{"compound": "Ta2Rh3(100)", "space_group": "No. 43", "system": "9.4 Å film", "method": "HSE", "work function [eV]": 4.7}
{"compound": "PdNi3", "space_group": "R-3m", "method": "PET-OMat-S (machine-learned potential)", "lowest optical phonon frequency at Γ (imaginary shown as negative) [cm⁻¹]": 79.45}
{"compound": "Zn4Hf3SnO12", "space_group": "P-1", "method": "MACE-MPA-0 (machine-learned potential)", "formation energy per atom [eV atom⁻¹]": -2.5}
{"compound": "LaCoNiP2", "space_group": "No. 119", "method": "PET-OMat-S (machine-learned potential)", "formation energy per atom [eV atom⁻¹]": -1.0}